First-principles data

Task: estimate the rev-vdW-DF2//r2SCAN+rVV10 result for the etch step (*Si)(*SiH)2Si• + SF6(g) → (*Si)(*SiH)2SiF + SF5(g) (the dangling bond taking F from SF6) on Si(110) surface with each topmost Si atom bonded to one H atom (1.25 nm² cell) (remark: not checked against measurements).
Answer: adsorption energy before reaction (negative if bound) -0.18 eV, reaction energy (from the separated reactants to the separated products) -1.65 eV, reaction energy (from the separated reactants to the adsorbed products, before desorption) -1.94 eV and desorption energy of the gaseous product 0.28 eV

Task: estimate the PBEsol on HSE06 geometries result for interstitial O (charge -2; 4.4 Å into the amorphous InGaZnO4 from the interface; nearest its centre are O at 0.0 Å, Ga at 1.9 Å and Ga at 1.9 Å) in a stack of SiO<sub>2</sub> on InGaZnO<sub>4</sub> (both amorphous) (remark: atoms' shifts narrowly missed their lab check; one small model of the interface; atoms move off their sites).
Answer: initial-state O 1s binding-energy shift caused by the defect (one atom 2.6 Å from the defect's centre, the highest in value of 3 sorts there) -0.55 eV, initial-state O 1s binding-energy shift caused by the defect (mean over 3 atoms 2.7 Å from the defect's centre) -0.47 eV, initial-state In 3d binding-energy shift caused by the defect (one atom 3.1 Å from the defect's centre) -0.71 eV, initial-state O 1s binding-energy shift caused by the defect (one atom 3.2 Å from the defect's centre) -0.49 eV, initial-state O 1s binding-energy shift caused by the defect (one atom 3.4 Å from the defect's centre, the 3rd highest in value of 3 sorts there) -0.84 eV and initial-state O 1s binding-energy shift caused by the defect (one atom 3.4 Å from the defect's centre, the 2nd highest in value of 3 sorts there) -0.31 eV

Q: What does HSE06 on r2SCAN geometries give for an O atom (bonded to 1 In and 2 Zn at 1.91 to 1.99 Å) in amorphous mixed oxide of indium, gallium and zinc in the atomic proportions 2:1:2 (defect-free, quenched sample 6) (remark: such values missed their lab check; a learned potential made the glass)?
A: The quadrupole coupling C_Q of ¹⁷O is 5.48 MHz.

Q: What does HSE06 hybrid DFT give for C on Si's site near the interface of nitrided SiO2 on the polar faces of 4H-SiC (3.2 Å into the 4H-SiC from interface 1, the Si face, (0001), of 4H-SiC against nitrided SiO2) (remark: one site in one model; this method missed its lab check)?
A: The transition level above valence band of 4H-SiC (+1/0) is 0.51 eV and the transition level above valence band of 4H-SiC (0/-1) is 2.74 eV.

Q: What does PBEsol (partly with r2SCAN force constants) + T-matrix and Boltzmann transport give for Cl on Sb's site in AlSb in F-43m (neutral, Cl relaxed off the site, like an interstitial beside a vacancy, 1e20 defects/cm³) (remark: the same calculation in r2SCAN missed its lab check; rough, as a distortion around the defect is nearly unstable)?
A: The lattice thermal conductivity at 300 K (free paths limited by boundaries to 20 nm) is 3.04 W/(m K), the lattice thermal conductivity at 300 K (free paths limited by boundaries to 100 nm) is 5.06 W/(m K) and the lattice thermal conductivity at 300 K (free paths limited by boundaries to 1000 nm) is 7.98 W/(m K).

Task: estimate the rev-vdW-DF2 result for AlH(CH3)2 adsorbed on Al/Cu-terminated η2-CuAl(001) (axes b < c < a).
Answer: zero-point energy change on adsorption 0.06 eV, net Bader charge on the adsorbate -0.49 e, work function change on adsorption (one adsorbate per 1.23 nm²) -0.12 eV and highest harmonic wavenumber of the adsorbate 3006 cm-1

Q: What does RPBE give for boundary diffusion of the substitutional-Zr/Al-site-vacancy pair along the Σ3 (111) symmetric tilt boundary with [1-10] tilt axis in CsCl-type IrAl (remark: not checked against measurements)?
A: The segregation energy from the same defect in bulk IrAl (negative if bound) is -0.47 eV.

Q: What does r2SCAN+rVV10//rev-vdW-DF2 give for the decomposition of WCl<sub>5</sub>* to WCl<sub>4</sub>* + Cl* over silicon-terminated tetragonal WSi<sub>2</sub>(112) with preadsorbed hydrogen (7.2 atoms/nm²) (1.24 nm² cell) (remark: the same calculation in rev-vdW-DF2 missed its lab check on clean surfaces' barriers; the layer rearranges into a higher form than its reference, and a lower one may exist; the surface itself rearranges)?
A: The activation barrier from the adsorbed reactant is 0.74 eV.

Task: estimate the LAK on r2SCAN geometries result for a Zn atom (bonded to 4 O; to 5 O without the defect; 3.27 Å from the defect) at an O vacancy with one H 2.6 Å away (charge -1; as H on metal; the missing O was bonded to 2 In and 1 Zn; the metals nearest to the vacant site are In at 1.5 Å, In at 1.9 Å, Zn at 3.3 Å, Zn at 3.4 Å and Zn at 3.5 Å) in a-InGaZnO<sub>4</sub> at a low density of 5.53 g/cm³ (remark: such values missed their lab check; a learned potential made the glass; the structure isn't a minimum in HSE06; metals trap two of the electrons, and in HSE06 such forms are almost never as stable as charge +1; the sign means little, as η is near 1).
Answer: quadrupole coupling C_Q of ⁶⁷Zn -30.4 MHz

Task: estimate the r2SCAN+rVV10//rev-vdW-DF2 result for solid-state BNH<sub>3</sub>F<sub>3</sub> (molecular crystal, space group Pbca, 8 formula units per primitive cell) (remark: the same calculation in rev-vdW-DF2 missed its lab check on differences between like compounds; the molecule's bonding changes as it leaves the crystal).
Answer: static sublimation energy (no vibrations) 132.0 kJ/mol and sublimation enthalpy at 298 K 125.9 kJ/mol

Task: estimate the HSE06 hybrid DFT result for a Ni interstitial (Ni<sub>i</sub>) in α-Al<sub>2</sub>O<sub>3</sub> (net spin 1 μB at charge -1 and 0 μB at charge -2) (remark: one charge is never the lowest (negative U)).
Answer: mass-weighted displacement ΔQ between the charge states (-1/-2) 4.24 amu^½ Å and largest displacement of an atom between the charge states (-1/-2) 0.65 Å

Q: What does PBE0-D3(BJ)/SMD//B3LYP-D4 give for the aqueous cleavage of the Si-H bond of Si(CH3)3-H (a cluster model of hydrogen-rich SiC or SiCO) by HF (3 further explicit waters, etchant at 1 mol/L, direct path with no adduct) (remark: this method missed its lab check)?
A: The Gibbs energy barrier at 25 °C (largest rise from the reactants or any minimum reached first) is 128.3 kJ/mol and the log10 of the Eyring rate per bond in s⁻¹ (25 °C, 1 mol/L of etchant) is -9.7.

Q: What does LAK with a full core hole on r2SCAN geometries give for an O atom (neighbours Zn at 1.94 Å (which has 4 O), In at 2.05 Å (5 O), In at 2.20 Å (6 O), In at 2.27 Å (6 O)) in a-InZnO (In:Zn = 5:1) (defect-free, quenched sample 7, 1 eV broadening, energy scale calibrated to ZnO's measured peak) (remark: not checked against measurements; a learned potential made the glass)?
A: The peak cross-section of the O K-edge absorption (1st of 3 peaks) is 0.80 Mb, the peak cross-section of the O K-edge absorption (2nd of 3 peaks) is 0.73 Mb and the peak cross-section of the O K-edge absorption (3rd of 3 peaks) is 0.43 Mb.

Task: estimate the LAK on r2SCAN geometries result for MgZnO2 (Pmc21) with Sb on 6.25% of the Mg sites (1.3×10²¹ cm⁻³) (ordered alloy, periodic array of neutral dopants, at the undoped r2SCAN lattice, site symmetry m, no spin-orbit coupling) (remark: not checked against measurements; another form is close in energy, and other methods may prefer it; one dopant per cell can't show mixed charge states).
Answer: number of free electrons per dopant 1

Q: What does r2SCAN+rVV10 give for Mg/Zr co-substituted Al<sub>0.75</sub>Sc<sub>0.25</sub>N in the layered hexagonal phase, kept flat, with cation-site fractions of 8.33% and 8.33%, respectively (stress-free, one quasi-random Al28Sc12Zr4Mg4N48 cell) (remark: not checked against measurements)?
A: The energy relative to the wurtzite phase is 51.2 meV per formula unit.

Q: What does r2SCAN+rVV10 give for an N atom (in C16H40N4Ta, which has no bond to the surface; bonded to H, 2 C and Ta; donating an H bond to O) of reacted Ta(NtBu)(NEt2)3 (turned into C16H40N4Ta (with H from the slab, with no bond to the surface)) on β-Si<sub>3</sub>N<sub>4</sub> (0001) facet functionalized with OH at 6.0/nm² and NH at 6.0/nm² (coverage 0.67 per nm²) (remark: the surface is metastable, as it has a lower form; other products may be lower)?
A: The bond length N-H is 1.07 Å, the bond length N-C is 1.49 Å, the bond length N-Ta is 2.17 Å, the hydrogen-bond length from H to its acceptor (donated to O) is 1.55 Å and the height above the adsorbate-free surface's top heavy atom is 2.2 Å.

Task: estimate the PBE0-D3(BJ) on r2SCAN+rVV10 geometries result for the reaction Si-H + HBr → Si-Br + H2 of one molecule with one Si-H bond in Si<sub>40</sub>C<sub>44</sub>H<sub>60</sub> model of a-SiC:H at 42 at% H (lowest found in a search over such bonds) (remark: the same calculation in r2SCAN+rVV10 missed its lab check on reaction energies; the glass is a bond-switching model).
Answer: reaction energy (from the free gas and the empty glass, with the by-product removed to the gas, negative if favourable) -1.11 eV

Q: What does PBEsol on r2SCAN geometries give for Pt on Mo's site in Mo3Al in Pm-3n (rich limits set by the pure elements or spontaneous vacancies, ignoring other compounds) (remark: not checked against measurements)?
A: The solution energy (Mo-rich, Pt from bulk Pt) is 0.34 eV and the solution energy (Al-rich, Pt from bulk Pt) is 0.02 eV.

Task: estimate the r2SCAN on HSE06 geometries result for a Mg substitutional (MgGe) in diamond-cubic Ge (at the measured lattice, charge -1, spin 1/2, about Cs symmetry, nucleus: Mg with 4 Ge at 2.51 to 2.57 Å, part of the defect, 2.57 Å from the atom with the most spin) (remark: not fully relaxed; probably depends on the cell's size; sensitive to the k-mesh).
Answer: quadrupole coupling eQVzz/h of ²⁵Mg 4.43 MHz and net spin on the atom (in its Voronoi cell) 0.060 electrons

Task: estimate the rev-vdW-DF2 result for CCCHCC adsorbed on θ-CuAl<sub>2</sub>(101) (Al/Cu-terminated) (remark: this method missed its lab check).
Answer: formation energy (against CH4(g) and H2(g)) 8.49 eV

Task: estimate the r2SCAN meta-GGA result for a Sn interstitial (Sn<sub>i</sub>) in zinc-blende BN (in the lowest form on its migration path) (remark: a rival form or path lies close; not checked against measurements).
Answer: lowest principal value of the elastic dipole (positive if it expands the crystal) (charge +2, Fermi level at the valence band top) 52.3 eV, middle principal value of the elastic dipole (positive if it expands the crystal) (charge +2, Fermi level at the valence band top) 58.1 eV and highest principal value of the elastic dipole (positive if it expands the crystal) (charge +2, Fermi level at the valence band top) 88.6 eV

Q: What does HSE06 hybrid DFT give for Al incorporated on the Si sublattice adjacent to F incorporated on the O sublattice (AlSi–FO) in sinoite (N<sub>2</sub>OSi<sub>2</sub>) (charge -1, spin 1/2, about C1 symmetry, nucleus: N with 2 Si at 1.69 to 1.70 Å and 1 Al at 1.87 Å, 3.72 Å from the atom with the most spin) (remark: this charge is never the stable one)?
A: The principal ¹⁴N hyperfine value (smallest in size) is 16.0 MHz, the principal ¹⁴N hyperfine value (middle in size) is 16.1 MHz, the principal ¹⁴N hyperfine value (largest in size) is 20.6 MHz and the core-polarization part of the isotropic ¹⁴N hyperfine coupling is -1.06 MHz.

Q: What does PBEsol ΔSCF on r2SCAN+rVV10 geometries give for an N atom (in NH4, which has no bond to the surface; bonded to 4 H; donating 3 H bonds to O) of reacted NH3 (turned into NH4 (with H from the slab, with no bond to the surface)) on AlN(0001) with its top Al layer fully capped by OH and H<sub>2</sub>O in a 3:1 ratio (coverage 1.00 per nm²) (remark: its lab check passed, but had no case like this; the slab has an unscreened polarization field; the surface is metastable, as it has a lower form; the slab's own field lowers the top's lines by roughly 0.55 eV against the substrate's; other products may be lower)?
A: The core-level N 1s binding energy (from the vacuum level of the adsorbate-free surface, calibrated to one measured line) is 405.85 eV and the core-level N 1s binding-energy shift (relative to the substrate's own line) is 3.95 eV.

Q: What does DFT (PBEsol) give for α-In<sub>2</sub>Se<sub>3</sub>-prototype monolayer AlInSeTe<sub>2</sub> (top to bottom Te-In-Se-Al-Te) (the polar form is the one with its fourfold metal below, in a form with the polarity reversed, on its own relaxed lattice) (remark: not checked against measurements; the gap closes away from the polar form, so it's sensitive to the k-mesh)?
A: The energy relative to the polar form is 94.11 meV per 5-atom cell.